{"compound": "As4O2Se3S", "space_group": "P1", "method": "rVV10", "enthalpy of formation [eV per atom]": -0.5}
{"compound": "NbS", "space_group": "P-6m2", "system": "+1% biaxial strain in the (10-10) plane", "method": "r2SCAN+rVV10", "density of states N(E) averaged over approximately EF ± 0.2 eV [states/eV per atom]": 0.608, "mean magnitude of the group velocity on the Fermi surface [10⁵ m/s]": 5.763, "strain energy per atom [meV per atom]": 3.348, "mean in-plane normal stress in the tension-positive convention [GPa]": 3.602}